formula, case, method, remark, ΔE_elec of reaction [eV], Gibbs free energy change at 200 °C for gaseous reactants and products each at 1 bar [eV], Gibbs free energy change at 300 °C for gaseous reactants and products each at 1 bar [eV], Gibbs free energy change at 400 °C for gaseous reactants and products each at 1 bar [eV]
reaction Ti(N(CH3)2)4(g) + SiH3CH3(g) → TiSi(s) + 4 CH3NCH2(g) + 3 H2(g) + CH4(g), -, optB88-vdW//rev-vdW-DF2, "this method missed its lab check, putting depositions too far uphill", 4.90, 0.45, -0.34, -1.14
reaction Ti(N(CH3)2)2Cl2(g) + 4 SiH3N(CH3)2(g) → TiSi2(s) + 6 CH3NCH2(g) + 2 SiH3Cl(g) + 6 H2(g), -, rev-vdW-DF2, "this method missed its lab check, putting depositions too far uphill", 8.52, 1.79, 0.64, -0.52
"gas-to-solid reaction forming one W(s) from WCl5(g) and 5/2 CH3CH2OH(g), with 5/2 CH3CHO(g) and 5 HCl(g) as by-products", -, rev-vdW-DF2, "this method missed its lab check, putting depositions too far uphill", 2.91, -0.37, -0.91, -1.46
reaction Ni(Me-amd)2(g) + 2 SiH(CH3)3(g) → Ni(s) + 2 [CH3][N]1[SiH]2[N]([CH3])[C]12[CH3](g) + 3 C2H6(g), "Me-amd: N,N'-dimethylacetamidinate", RPBE//rev-vdW-DF2, "this method missed its lab check, putting depositions too far uphill", 1.01, -0.25, -0.52, -0.78